First-principles data

TaVB₄(112̄0) (space group P6/mmm), slab thickness = 9.1 Å; r²SCAN; work function Φ 4.94 eV
TaRh₂Al(110) (space group P4/mmm), slab thickness = 6.1 Å; LDA; work function Φ 4.66 eV